DFT results

DFT-LDA predicts that layered LiCoO₂ has a calculated Eg^dir of 0.949 eV.

GGA-PBEsol predicts that pyrite FeS₂ (P = 15 GPa) (remark: doubtful: the gap is so narrow that the bands may be inverted) has an average electron effective mass of 0.31 m0.

revTPSS predicts that AuIn₂ (No. 225) has a density of states within about 0.2 eV of the Fermi energy of 0.335 states/eV per atom and a mean Fermi velocity ⟨vF⟩ of 11.96 10⁵ m/s.

GGA-PBEsol predicts that delafossite ScCuO2 (R-3m) (at 5 GPa) has a lowest ω_opt(Γ) (< 0 if imaginary) of 128.9 cm-1.